Simulation summary

isolated slab with 6 metal-atom layers built from bulk P21/c HfO2 in the (001) orientation, 2×1 cell, bare, doped with 1 N for O and 1 F for O per 53 Å² cell, dopants in the middle layers by r2SCAN+rVV10 (remark: not checked against measurements) -> shortest distance from F to N 3.74 Å, mean change in the bond vectors far from the dopants 0.02 Å